Computed values

When the band of the bend of OH bonded to Hf and Si (one mode per cell) at the reacting site before the step O-HfCl3* + MeNH2 → O-HfCl2(NHMe)* + HCl (earlier: HfCl4 binds at O-H and loses Cl as HCl) on (101)-oriented alpha-cristobalite SiO2 with 4.9 Q3 Si-OH surface sites per nm² (1.6 nm² surface cell) is calculated with GGA-PBEsol (remark: not checked against measurements; rough, from few k-points), the per-cell infrared absorption intensity summed over x and y in the surface plane is 110 km/mol. When an O atom (bonded to 3 In and 1 Zn at 1.87 to 2.35 Å) in amorphous In-Zn oxide (In:Zn = 2:1) (defect-free, quenched sample 3) is calculated with r²SCAN (remark: such values missed their lab check; a learned potential made the glass), the ¹⁷O QCC (C_Q) is 1.92 MHz and the asymmetry parameter η of the electric field gradient tensor is 0.80. When a Ta atom (bonded to 4 N and H, and to N of the surface) of intact adsorbed Ta(NtBu)(NEt2)3 on bare β-Si3N4(0001) (coverage 0.67 per nm²) is calculated with HSE06 ΔSCF on r²SCAN+rVV10 geometries (remark: its lab check passed, but had no case like this; the surface is metastable, as it has a lower form; its calibration, in a metal, may not carry over; less sure for a transition metal in a compound), the binding energy Eb of the tantalum 4f7/2 level with respect to the vacuum level of the surface without adsorbates (calibrated to one measured line) is 30.55 eV. When vacancy-mediated migration of Al in NbSi2 in P6_222 (replacing silicon, with a silicon-site vacancy as its partner) is calculated with optB86b-vdW on r²SCAN geometries (remark: the same calculation in r2SCAN missed its lab check), the activation energy of diffusion at a fixed vacancy concentration is 0.75 eV. When a surface Ga atom (bonded to 3 As, and to O of the adsorbate; 0.5 Å below the adsorbate-free surface's top heavy atom) beside intact adsorbed H2O on clean GaAs(110) (surface coverage 0.74 nm⁻²) is calculated with r²SCAN ΔSCF on r²SCAN+rVV10 geometries (remark: its lab check passed, but had no case like this), the XPS chemical shift of Ga 2p3/2 from the substrate component is 0.21 eV, the Ga 2p3/2 initial-state shift vs. the substrate line is -0.16 eV and the final-state component of the Ga 2p3/2 CLS (referenced to the substrate line) is 0.37 eV. We ran PBEsol on r²SCAN geometries on an extra Zr atom in amorphous Ti35Al15N50 (relaxed from the largest voids, mean over sites) (remark: the same calculation in r2SCAN missed its lab check; a learned potential made the glass; an estimate, as the glass settled further at some sites; the glass settled further at some sites; single hops understate the barrier to diffusion) and found that its E_sol at the TS of the minimum-barrier hop (vs. bulk Zr) is 0.31 eV. We ran r²SCAN+rVV10//rev-vdW-DF2 on the loss of one H atom from adsorbed CH3OH to the Ru(0001) surface, leaving CH2OH* and H*, at a CH3 precoverage of 5.9 per nm² (supercell area of 1.02 nm²) (remark: not checked against measurements) and found that its reaction energy at infinite separation of the adsorbed species is -0.29 eV. When atomic carbon adsorbed on the (111) surface of Ir in Fm-3m (non-reconstructed (332) vicinal, 12.5 Å terraces separated by close-packed type-B steps with triangular microfacets, C occupying fcc step sites 8.1 Å apart along the step, each binding 2 Ir on the step edge and 1 in the terrace) is calculated with GGA-PBEsol, the vertical distance above the unrelaxed step edge is 1.10 Å, the lateral position relative to the bulk-terminated step edge (lower-terrace side positive) is -0.66 Å and the minimum C-Ir distance is 1.92 Å. When Fe migration by the vacancy mechanism in Ta in Im-3m (on Ta's site, paired with a vacancy of Ta) is calculated with optB86b-vdW on r²SCAN geometries, the local magnetic moment on Fe in the most stable configuration is 0 μB. We ran r²SCAN on a N atom occupying an O lattice site in cubic Sc2O3 (net magnetization 1 μB (q = +4), 2 μB (q = +3), metastable geometry for q = +3) (remark: it has rearranged away from the named sites; one charge is never the lowest (negative U); a lower electronic state was found; this method missed its lab check) and found that its (4+/3+) thermodynamic transition level above the valence band edge is 2.58 eV and its (4+/3+) thermodynamic transition level below the conduction band edge is 1.86 eV. We ran r²SCAN on zinc-blende-type GaN alloyed with Sr and Hf at cation fractions of 8.33% and 8.33%, respectively (zero pressure, one Ga40Sr4Hf4N48 SQS) (remark: not checked against measurements) and found that its a lattice parameter is 4.616 Å. When an In atom (bonded to 5 O; 3.33 Å from the defect) at an O vacancy (charge 0; the missing O was bonded to 2 In and 1 Zn; nearest metals Zn at 1.6 Å, In at 1.7 Å, In at 1.8 Å, In at 3.3 Å and Zn at 3.6 Å) in a-In-Zn-O (cation ratio In:Zn = 1:2) is calculated with r²SCAN (remark: not checked against measurements; a learned potential made the glass; with the core hole its sign may differ), the In 1s binding energy shift in the initial-state approximation, relative to the In mean in the pristine film is 0.01 eV and the initial-state In 1s core-level binding energy shift relative to the same atom in the defect-free structure is 0.00 eV. When the aqueous cleavage of the Si-O bond of SiF2-O in the ring SiF2O(SiH2O) (a cluster model of strained SiO2) by HF with H3O⁺ (3 further explicit waters, etchant at 1 mol/L, its parts already together, associative path) is calculated with DLPNO-CCSD(T)/CBS//B3LYP-D4 plus ωB97M-V/SMD solvation (remark: this method missed its lab check; in ωB97M-V/SMD it lies below a neighboring minimum, so is no barrier from that side), the relative Gibbs energy of TS1 (Si-F bond forming and H transfer, 25 °C, separated reactants taken as zero) is 38.8 kJ mol⁻¹ and the ΔG(separated reactants → TS2) for Si–O bond cleavage with transfer of hydrogen at 25 °C is -37.1 kJ mol⁻¹. When an O atom (bonded to 3 Ga; 2.99 Å from the defect) at an O vacancy (charge 0; the missing O was bonded to 3 Ga; nearest metals Ga at 1.4 Å, Ga at 1.8 Å, Ga at 2.2 Å, Ga at 2.8 Å and Ga at 3.0 Å) in non-crystalline Ga2O3 is calculated with r²SCAN (remark: not checked against measurements; a learned potential made the glass; with the core hole its sign may differ), the O 1s binding energy shift in the initial-state approximation, relative to the O mean in the pristine film is 0.53 eV and the initial-state O 1s core-level binding energy shift relative to the same atom in the defect-free structure is 0.06 eV. When Be on Hf's site in monoclinic HfO2 in P21/c (charge -1, spin 1/2, about C1 symmetry, nucleus: Hf with 7 O at 2.03 to 2.24 Å, 2.24 Å from the atom with the most spin) is calculated with DD-PBE0 on HSE06 geometries (remark: this charge is never the stable one), the Voronoi spin population of the atom is -0.005 electrons. We ran binary-encounter-Bethe (BEB) theory on G0W0 levels//ωB97X-D3(BJ) on gaseous CH2Cl2 (name: dichloromethane) (remark: this method missed its lab check) and found that its maximum total EI cross section is 9.50 Å². We ran LDA + Kubo-Greenwood on PBEsol geometries on random substitution of aluminum by tantalum in Al in Fm-3m (mean over directions with stationary atoms, 5.8 defects for every 100 sites of the host lattice) and found that its residual (zero-temperature) resistivity is 39.0 uOhm cm and its specific residual resistivity of the defects ρ0/c is 6.8 μΩ cm per % of sites. We ran r²SCAN on Pt in Fm-3m (under uniaxial tension along [111], all other stress components relaxed) (remark: this method missed its lab check; a lower, probably false magnetic state was set aside; sensitive to the electronic smearing; in r2SCAN an instability sets in before the peak) and found that its ideal tensile strength (first maximum of the true stress) is 22.8 GPa and its σ_ideal/E is 0.157. When the band of the symmetric Si-C stretch of CH3 bonded to Si (mixed with the symmetric Si-O stretch of O bonded to two Si; one mode per cell) at the reacting site after the step O-H* + SiMe3(NMe2) → O-SiMe3* + HNMe2 on dimerized Si(100)-(2×1) slab with one Si–OH and one Si–H bond per dimer (all Si–OH on the same side of the row) (1.2 nm² surface cell) is calculated with GGA-PBEsol (remark: not checked against measurements; the product may have lower forms), the per-cell infrared absorption intensity for light polarized normal to the surface is 0.8 km/mol. When a Ga atom (bonded to 4 O at 1.82 to 1.92 Å) in amorphous 2:1:3 indium-gallium-zinc oxide (quenched structure 7, no defects) is calculated with r²SCAN (remark: such values missed their lab check; a learned potential made the glass), the quadrupole interaction constant C_Q of the ⁷¹Ga nucleus is 21.0 MHz and the asymmetry parameter η of the electric field gradient tensor is 0.61. When the etch step *Al + *OH + HF(g) + HF(g) → *Al-F + HF(g) + H2O(g) (HF turning OH into H2O, with a second HF as the proton's relay) on hydroxylated alpha-phase Al2O3(1-102) carrying 4.1 on-top OH and 4.1 bridging OH per nm² (cell area 1.22 nm²) is calculated with transition-state theory on rev-vdW-DF2//r²SCAN+rVV10 (remark: not checked against measurements; a higher saddle may lie on the way; a lower path may exist; the products lie above the transition state; the saddle covers only a later part of the step), the base-10 logarithm of the rate constant k (s⁻¹) for crossing the activation barrier from the initial state of the reaction path at 25 °C is 3.8, the base-10 logarithm of the rate constant k (s⁻¹) for crossing the activation barrier from the initial state of the reaction path at 250 °C is 7.9 and the base-10 logarithm of the rate constant k (s⁻¹) for crossing the activation barrier from the initial state of the reaction path at 600 °C is 10.1. We ran r²SCAN + T-matrix and Boltzmann transport on Ba at a substitutional site in cubic diamond (C) (charge state +2, 2 unpaired electrons, free-carrier scattering neglected) (remark: this method missed its lab check on dopants that give free carriers; leaves out scattering by the defect's spin or reorientation; rough, as it's largely extrapolated to long waves) and found that its lattice part of the thermal conductivity at room temperature with 1 × 10²¹ defects per cm³ is 81.2 W/(m K). We ran one-shot HSE06 on r²SCAN+rVV10 orbitals and geometries on a free-standing ZrO2 slab (parent phase: polar orthorhombic Pca21, orientation: (010), cation layers: 2) (polar along c, each face carrying 2 × 2 F in place of 2 O per 27 Å²) (remark: not checked against measurements; it may have no barrier to the lower form; only metastable; the k-mesh can miss a band edge) and found that its electron affinity from the bulk CBM, averaged over both surfaces is 5.04 eV. We ran r²SCAN + one-dimensional multiphonon theory with HSE06 coupling on an O vacancy in rutile GeO2 (spin-polarized, total moment 0 μB at charge state +2 and 1 μB at charge state +1) (remark: one charge is never the lowest (negative U); from an extrapolated curve; near or past the s-wave limit, so it only shows fast capture; such values missed their lab check badly, and real capture can be far faster) and found that its electron trapping cross-section at room temperature, direct multiphonon mechanism, trap charge +2 before capture is 2.8e-12 cm². We ran HSE on the complex formed by a Li atom occupying a Mg lattice site and a N atom occupying an O lattice site in B1 MgO (charge +3, spin 1/2, about Cs symmetry, nucleus: Mg with 6 O at 1.97 to 2.15 Å and 1 N at 2.46 Å, 2.46 Å from the atom with the most spin) (remark: the isotropic part lacks core polarization) and found that its ²⁵Mg principal hyperfine coupling constant of smallest magnitude is -1.41 MHz, its ²⁵Mg A-tensor eigenvalue ranked second by absolute value is -1.46 MHz and its ²⁵Mg HFC principal component Aii (largest in magnitude) is -2.58 MHz. When gaseous HfCl2(OH)2 (name: dichlorodihydroxohafnium) is calculated with binary-encounter-Bethe (BEB) theory on G0W0 levels//ωB97X-D3(BJ) (remark: not checked against measurements), the total ionization cross section at an incident electron energy of 100 eV is 14.6 Å², the total ionization cross section at an incident electron energy of 200 eV is 11.7 Å², the total ionization cross section at an incident electron energy of 500 eV is 6.95 Å² and the total ionization cross section at an incident electron energy of 1000 eV is 4.23 Å². When the removal of one surface atom as GeCl2(g) on Ge(111) with a full Cl monolayer, one per outermost Ge, plus 14.4 adsorbed O per nm² (1.25 nm² supercell) is calculated with HSE06//r²SCAN+rVV10 (remark: not checked against measurements; a rebuilt layer, which a real surface needn't reach; an upper bound), the energy of removal at the most favourable site found, using surface ligands where any are needed is 1.27 eV. When the recoil ejection of ZnCl from the surface of OH-terminated a-InGaZnO4, reconstructed, with 6.9 Cl/nm² substituted for OH (collective outward surface-normal recoil of 13.2 eV on ZnCl with its co-shared ligands, 3 Zn-O, 1 Zn-Cl and 2 Cl-Zn substrate bonds, Zn 1.70 Å below the highest atom, 1.16 nm² cell, 0 K, one trajectory) is calculated with r²SCAN molecular dynamics (remark: a learned potential made the glass), the peak force opposing ZnCl ejection is 3.14 eV/Å, the ZnCl displacement along the outward normal at peak force is 0.600 Å, the outgoing polar angle θ_out of ZnCl at the point of escape is 39 deg, the in-plane translational energy of ZnCl on leaving the surface is 0.71 eV, the rovibrational kinetic energy of ZnCl as it clears the surface is 1.28 eV and the E_kin of the slab at the instant the ejected ZnCl clears the surface is 1.16 eV. We ran r²SCAN on α-In2Se3-type Ga2S2Se QL, atomic order S-Ga-S-Ga-Se (bottom first) (polar initial geometry, 4-coordinated metal lower and 6-coordinated metal upper, then relaxed) (remark: not checked against measurements) and found that its vacuum-aligned VBM (upper-side vacuum) is -6.382 eV and its vacuum-aligned CBM (top-side vacuum reference) is -4.945 eV. We ran HSE06 at r²SCAN's lattice on the complex formed by a N atom occupying a P lattice site and a P antisite on the In site in zinc-blende InP (charge 0, C3v symmetry, local vibrational mode: the highest of 7 found about its light atoms, 2-fold degenerate) (remark: further local modes may be missing) and found that its harmonic mode frequency ω (64-site supercell, Brillouin zone sampled at one point) is 589 cm⁻¹. We ran r²SCAN + one-dimensional multiphonon theory with HSE06 coupling on the complex formed by a C atom occupying a Si lattice site and a Ge vacancy in zinc-blende SiGe in F-43m (atomically ordered alloy, net magnetization 1 μB/cell (q = -1), 0 μB/cell (q = -2)) (remark: the same atoms are lower as another defect; such values missed their lab check badly, and real capture can be far faster) and found that its electron trapping cross-section at room temperature, direct multiphonon mechanism, trap charge -1 before capture is 4.6e-16 cm². When InSb (F-43m) with Cd on 3.12% of the In sites (4.5×10²⁰ cm⁻³) (periodic array of neutral dopants, at the undoped r2SCAN+rVV10 lattice, no spin-orbit coupling) is calculated with LAK on r²SCAN geometries (remark: the same calculation in HSE06 missed its lab check), the calculated Eg(doped) − Eg(undoped), taken between host-like band edges is -0.005 eV.